Task: estimate the r²SCAN+rVV10 result for a 2-atom Ni cluster on TiN(111), with a full layer of F in the places of the next N (lowest heaped or upright form) (remark: an idealized termination).
Answer: shortest Ni-Ni distance within the cluster 2.13 Å, shortest distance to a surface F atom 2.18 Å, net Bader charge on the cluster 0.34 e, net Hirshfeld spin moment on the cluster 2.4 μB and adhesion energy against the free cluster frozen in this shape (positive if bound) 0.69 eV